formula  space group  case  theory  result
BiAuSr2O6  No. 12  neutral vacancy on the Au sublattice (V_Au), 50-atom cell, chemical potentials of the pure elements  r²SCAN+D3(BJ)-ATM  formation energy 5.39 eV
MoW3Si8  No. 65  -  LAK  density of states within about 0.4 eV of the Fermi level 0.092 states/eV per atom
GaBaP2O8  No. 12  -  r2SCAN  density of states within about 0.4 eV of the Fermi level 0.680 states/eV per atom
(10-10) MoY6Sb2 surface  No. 189  slab thickness = 14.0 Å  PBEsol+DMFT  largest lasting moment of a d shell in the paramagnet 0.053 μB; largest instantaneous moment of a d shell 1.825 μB; mass enhancement of the quasiparticles 1.014